A neutral missing tellurium atom (VTe) (site 1 of 2) in a sheet of WTe2 (supercell size: 36 atoms) was studied in DFT-PBE, where its density of states within about 0.4 eV of the Fermi level equals 0.256 states/eV per atom.